formula  symmetry  method  result
lanthanum bismuth antimonide LaBiSb4  P2_1/m  r²SCAN  E 50 GPa
rubidium manganese palladium fluoride Rb3Mn2Pd2F12  Cmmm  r2SCAN+U  formation enthalpy -2.50 eV atom⁻¹